[r2SCAN+rVV10] tetragonal Ga4GeSb2Se in I-42m, No. 121: atomic volume = 26.0 Å3/atom
[HSE06+SOC] ZnxMg1−xTe (x = 0.875)/ZnSe1−xTex (x = 0.875) heterojunction on ZnTe(001): conduction band offset (second layer relative to the first layer) = -0.163 eV, valence band offset (first layer relative to the second layer) = -0.0234 eV, calculated bandgap of the first layer = 2.02 eV, calculated bandgap of the second layer = 1.84 eV
[DFT (r2SCAN)] BaSi4O9 in P-6c2: calculated density = 3.80 g/cc, E_compound − E_competing phases = 10 meV per atom, cohesive energy per atom = 6.38 eV per atom
[r2SCAN+rVV10] Pbcn W2C(010) on Fm-3m Cu(110), fit 2: work of separation per unit area = 3.73 J/m², shortest nearest-neighbor distance across the interface = 1.92 Å
[r2SCAN+rVV10] Cu(001) on Ta-terminated Ta2N(0001): interface separation energy = 4.41 J/m², work of adhesion (limited to the metal's work of cohesion) = 4.04 J/m², wetting angle θ = 0 degrees, equilibrium interfacial distance d_0 = 1.99 Å
[r2SCAN+rVV10 with HSE06 band edges] tetragonal TaMoN(001) deposited on orthorhombic CaSc2O4(001) (remark: this method failed a lab check: a barrier's change between two metals on one substrate): Schottky barrier Φ_n = 0.935 eV, Schottky barrier Φ_p = 4.26 eV
[r2SCAN+rVV10] bilayer of InGeTe: normal interface stiffness (K_nn) = 35.5 GPa/nm, shear-mode force constant per unit area = 11.1 GPa/nm, interlayer gap between outermost atomic planes = 3.41 Å
[r2SCAN with HSE06 band edges] Ta3Ru on top of HfO2 (remark: a learned potential made the glass; doubtful): Schottky barrier Φ_p = 4.04 eV
[r2SCAN+rVV10 with HSE06 band edges] orthorhombic GeS(001) with a ferroelectric orthorhombic HfO2(110) overlayer, fit 2: valence band offset (film relative to the substrate) = -2.94 eV, conduction band offset (film relative to the substrate) = 1.42 eV
[r2SCAN+rVV10 with HSE06 band edges] orthorhombic CaCl2(110) with an orthorhombic Ca2SiO4(010) overlayer, fit 2: valence band offset (film relative to the substrate) = 1.23 eV, conduction band offset (film relative to the substrate) = 0.119 eV
[r2SCAN+rVV10] chalcopyrite ZnSnSb2(110) on top of tetragonal BaTiO3(210): work of separation per unit area = 0.765 J/m², shortest nearest-neighbor distance across the interface = 2.04 Å, interface dipole barrier = 1.36 eV
[r2SCAN+rVV10 with HSE06 band edges] orthorhombic LaFeO3(110) with a trigonal GeO2(10-10) overlayer: valence band offset (film relative to the substrate) = -2.04 eV, conduction band offset (film relative to the substrate) = -0.262 eV